Within r²SCAN+rVV10, the reaction [C2H3O2]* + Ru(dmpd)2 → dmpd* + [C2H3O2]Ru(dmpd) (Ru(dmpd)2 = bis(2,4-dimethylpentadienyl)ruthenium) at a full inhibitor layer of acetic acid (bound by AcOH + OH* → C2H3O2* + H2O; 3.4 per nm²) on amorphous SiO2 surface with an OH density of 4.1 nm⁻² (1.45 nm² cell) (remark: not checked against measurements; one patch of a glass that a learned potential made; the slab has a lower form) is found to have a ΔE_rxn (separated reactants → separated products) of 1.72 eV.
Within r²SCAN+rVV10, the reaction Hf(NMe2)4 → C8H23HfN4* + H* (by C-H scission; Hf(NMe2)4 = tetrakis(dimethylamido)hafnium) on clean (110) surface of tungsten (1.13 nm² cell) (remark: not checked against measurements) is found to have a reaction energy to the adsorbed products, relative to the separated reactants of -4.89 eV.
Within ωB97M-V//r²SCAN+rVV10, the ligand transfer F* + BCl3 → Cl* + BFCl2, which hands Cl to a top Al atom (originally bonded to 3 O and 3 F; already with 2 Cl in place of as many F) on fluorinated α-Al2O3(0001), with 15.3 F per nm² (1.37 nm² cell) (remark: not checked against measurements; a surface atom is also pulled from its site; the product has a lower form) is found to have a ΔE_rxn (separated reactants → separated products) of 1.25 eV and an E_des(product) of 0.12 eV.
the reaction MoOCl4* → MoOCl3* + Cl* on Mo(110) was studied in RPBE//rev-vdW-DF2 (remark: this method puts whole depositions too far uphill), where its reaction energy with each species adsorbed separately equals -0.89 eV.
Within RPBE//rev-vdW-DF2, *CHNH → *HCN + *H over Ir(111) (remark: not checked against measurements) is found to have a reaction energy with each species adsorbed separately of 0.54 eV.
the reaction Al(CH3CH(CH2)CH3)(iPr-amd)* → Al(CH3CH(CH2)CH3)* + iPr-amd* on Al-terminated θ-CuAl2(001) (iPr-amd: N,N'-diisopropylacetamidinate) was studied in optB88-vdW//rev-vdW-DF2 (remark: this method puts whole depositions too far uphill), where its reaction energy with each species adsorbed separately equals 0.32 eV.
the reaction CH3C(C)C(CH2)CH3* + O* → CH3C(C)C(CH)CH3* + OH* on Ru(0001) was studied in r²SCAN+rVV10//rev-vdW-DF2 (remark: not checked against measurements), where its reaction energy with each species adsorbed separately equals 0.18 eV.
the reaction SiF2I2* → SiFI2* + F* on Ni/Si-terminated NiSi(111) was studied in RPBE//rev-vdW-DF2 (remark: not checked against measurements), where its reaction energy with each species adsorbed separately equals -1.17 eV.
The etch step (*Si)2(*SiH)SiH + HCl(g) → (*Si)2SiHCl + *SiH2 (HCl breaking the Si-Si dimer bond; doped with As; As in place of a subsurface Si, two bonds from the site) on Si(100)-(2×1):H with one H per dimer atom (1.18 nm² cell) was studied in r²SCAN+rVV10 (remark: not checked against measurements; a state is metallic, and so sensitive to the k-mesh; for very heavy doping, and the dopant's effect is uncertain by about 0.1 eV), where its E_rxn (product minus isolated reactants) equals -0.83 eV.
Within optB88-vdW//rev-vdW-DF2, the reaction NH3* → NH2* + H* on Al/Sc-terminated Al3Sc(111) (remark: not checked against measurements) is found to have a reaction energy with each species adsorbed separately of -0.49 eV.
Within PBE0-D3(BJ) on r²SCAN+rVV10 geometries, the reaction Si-N + H2O → Si-OH + H-N of one molecule with one Si-N bond in Si-rich a-SiN:H with 13 at.% H (Si52N56H16 model) (at one 1.78 Å bond picked for a low transition state, with the attacked Si bonded to 3 N and 1 Si, and the leaving N to 3 Si at angles of 103° and 113° to the bond) (remark: the same calculation in r2SCAN+rVV10 missed its lab check on reaction energies; the glass is a bond-switching model) is found to have an energy change on reaction, starting from the free gas and the gas-free glass (negative when favoured) of -0.93 eV.
SiH4* → SiH3* + H* on the Si-terminated tetragonal WSi2(112) surface was studied in optB88-vdW//rev-vdW-DF2 (remark: not checked against measurements), where its reaction energy with each species adsorbed separately equals -1.15 eV.
Within rev-vdW-DF2, the conversion of adsorbed CH2C(O)CHC(CH2)O and adsorbed oxygen into adsorbed CH2C(O)CHC(CH)O and adsorbed OH on Co(0001) (remark: not checked against measurements) is found to have a reaction energy with each species adsorbed separately of 0.52 eV.
Within rev-vdW-DF2, the surface reaction AlH(CH3)2* + TaF5* ⟶ AlH(CH3)2F* + TaF4* on the Al-terminated Al3Ta(110) slab (remark: this method puts whole depositions too far uphill) is found to have a reaction energy with each species adsorbed separately of -0.34 eV.
Within optB88-vdW//rev-vdW-DF2, the reaction NH3* + F* → NH2* + HF* on Si-terminated TaSi2(10-12) (remark: not checked against measurements) is found to have a reaction energy with each species adsorbed separately of 0.69 eV.
CH3CHC(a) → CH2CHC(a) + H(a) on the Si-terminated (111) face of TiSi2, Strukturbericht C54 was studied in RPBE//rev-vdW-DF2 (remark: not checked against measurements), where its reaction energy with each species adsorbed separately equals 0.49 eV.
Within RPBE//rev-vdW-DF2, Ti(NH2)(HI)I(a) → Ti(NH2)I(a) + HI(a), TiN(100), N/Ti termination (remark: this method puts whole depositions too far uphill) is found to have a reaction energy with each species adsorbed separately of 0.20 eV.
Within RPBE//rev-vdW-DF2, dissociation of adsorbed Al(CH3)F into Al(CH3)* and F* on Al-terminated RuAl(100) (remark: this method puts whole depositions too far uphill) is found to have a reaction energy with each species adsorbed separately of 0.59 eV.
Within optB88-vdW//rev-vdW-DF2, the conversion of adsorbed RhHCl2 and adsorbed hydrogen into adsorbed RhCl2 and adsorbed H2 on Rh(111) (remark: this method puts whole depositions too far uphill) is found to have a reaction energy with each species adsorbed separately of 0.39 eV.
Within optB88-vdW//rev-vdW-DF2, the reaction SiH3SiH* → SiH3* + SiH* on Co/Si-terminated CoSi(100) (remark: not checked against measurements) is found to have a reaction energy with each species adsorbed separately of 0.30 eV.
Al(C2H5)F(ads) → AlF(ads) + C2H5(ads) on Al3Ti(110) with Al termination was studied in r²SCAN+rVV10//rev-vdW-DF2 (remark: this method puts whole depositions too far uphill), where its reaction energy with each species adsorbed separately equals 0.71 eV.
Within r²SCAN on r²SCAN+rVV10 geometries, the reaction Na-O + H2O → Na-OH + H-O of one molecule with one Na-O bond in amorphous Na2Si2O5 (lowest found in a search over such bonds) (remark: the same calculation in r2SCAN+rVV10 missed its lab check on reaction energies; a learned potential made the glass; the search is unsure in glasses with a metal; the product is barely a minimum) is found to have an energy change on reaction, starting from the free gas and the gas-free glass (negative when favoured) of -0.86 eV.
Within rev-vdW-DF2//r²SCAN+rVV10, the etch step *NiF + *F → NiF2(g) (the Ni is an adatom, and takes F from the terrace) on NiAl(110) with 4.3 F per nm² on the terrace (0.92 nm² cell) (remark: not checked against measurements) is found to have a ΔE_rxn (to adsorbed products) of 0.10 eV and an E_rxn to the adsorbed product (lowest-energy configuration found) of 0.10 eV.
the reaction Co(iPr-dad)* → Co* + iPr-dad* on Si-terminated CoSi2(111) (iPr-dad: 1,4-diisopropyl-1,4-diazabutadiene) was studied in rev-vdW-DF2 (remark: this method puts whole depositions too far uphill), where its reaction energy with each species adsorbed separately equals 0.09 eV.
Within rev-vdW-DF2, the reaction Ta((CH3)3CN)(N(CH3)2)2(NH)* → Ta((CH3)3CN)(N(CH3)2)2N* + H* on N-terminated ε-TaN(10-11) (remark: this method puts whole depositions too far uphill) is found to have a reaction energy with each species adsorbed separately of -0.91 eV.
Within rev-vdW-DF2, the MoCl5* + SiCl3* → MoCl4* + SiCl4* step on the (112) surface of tetragonal MoSi2 with Si termination (remark: this method puts whole depositions too far uphill) is found to have a reaction energy with each species adsorbed separately of 0.95 eV.
the conversion of adsorbed Si2H6 and adsorbed iodine into adsorbed SiH3SiH2 and adsorbed HI on Cu(111) was studied in RPBE//rev-vdW-DF2 (remark: not checked against measurements; an adsorbate has partly split), where its reaction energy with each species adsorbed separately equals 1.37 eV.
CCCCC(a) → CCC(a) + C2(a), IrAl(110), Al/Ir termination was studied in rev-vdW-DF2 (remark: not checked against measurements), where its reaction energy with each species adsorbed separately equals -0.06 eV.
the reaction CH2CNC* → CH2C* + CN* on Ni(111) was studied in r²SCAN+rVV10//rev-vdW-DF2 (remark: not checked against measurements), where its reaction energy with each species adsorbed separately equals -0.79 eV.
The reaction O-H* + HfCp(NMe2)3 → O-Hf(C5H5)(NMe2)2* + HNMe2 (HfCp(NMe2)3 = (cyclopentadienyl)tris(dimethylamido)hafnium) on amorphous Ta2O5 surface with an OH density of 4.7 nm⁻² (1.27 nm² cell) was studied in r²SCAN+rVV10 (remark: not checked against measurements; one patch of a glass that a learned potential made; the slab has a lower form), where its reaction energy to the adsorbed products, relative to the separated reactants equals -2.77 eV, its ΔE_rxn (separated reactants → separated products) equals -1.79 eV, its reaction energy including product desorption, relative to the separated reactants, with the surface annealed equals -1.93 eV and its energy of desorption of the volatile product equals 0.98 eV.
The reaction O-H* + Mo(C6H6)2 → O-Mo(C6H6)(C6H6·H)* on hydroxylated (-111) surface of monoclinic ZrO2, with 4.5 bridging OH groups per nm² (1.33 nm² cell) was studied in optB88-vdW//r²SCAN+rVV10 (remark: not checked against measurements; a structure isn't fully relaxed), where its reaction energy to the adsorbed products, relative to the separated reactants equals -0.28 eV.
The reaction Si2H5* → SiH2* + SiH3* (decomposition of an adsorbed fragment; the group's SiH3 moves to a surface Ge atom that is three or more bonds from its site, and its Si atom bonds to a surface Ge atom that is two bonds from its site) at the two atoms of one dimer (Ge-Si2H5 and Ge-H) on otherwise adsorbate-free Si(001)-(2×1) capped by one monolayer of Ge (2.36 nm² cell) was studied in RPBE//r²SCAN+rVV10 (remark: not checked against measurements; a state with two lone dangling bonds may have a lower, spin-polarized form), where its reaction energy, E(products) − E(reactants) equals 0.59 eV.